Computed values

compound & system & theory & remark & net growth per cycle of molybdenum at a deposition temperature of 300 °C [atoms/nm²] \\
\hline
Mo(PhMe)2/HCOOH thermal ALD process for Mo on Mo(110) & doses: 10 Pa for 2 s then 100 Pa for 10 s, with 5 s purges & a mean-field microkinetic model on r²SCAN+rVV10//rev-vdW-DF2 (worse than guessing on published processes) & this model missed its lab check; the model has no sink for the precursor's carbon, so any that stays limits growth; saturation is unsure, as dense layers rebuild the surface; self-limited growth, with solid MoC favoured; may be a numerical spike & 0.59 \\